First-principles data

| formula | space group | case | method | result |
|---|---|---|---|---|
| tetragonal ordered Mg₀.₅Zn₀.₅Te | P-4m2, no. 115 | +1.6% biaxial strain in the (110) plane | PBE+D3(BJ) | computed band gap 1.37 eV |
| Mo3Ti4N7 | C2/m | on the lattice of Zr3Ti4N7 | optB86b-vdW | computed band gap 0.00 eV |
| rhombohedral Hg₂Mg₃S₄Se | R3m, no. 160 | - | PBEsol | computed band gap 0.21 eV |
| tetragonal FeCoPtNi₅ | P4/mmm, no. 123 | -1.2% uniaxial strain along [110] | PBE | density of states within about 0.2 eV of the Fermi level 1.170 states/eV per atom; spin polarisation near the Fermi level -67.55 %; largest spin moment on one atom 2.874 μB; energy relative to the unstrained cell 1.506 meV/atom; uniaxial stress, positive in tension -3.363 GPa |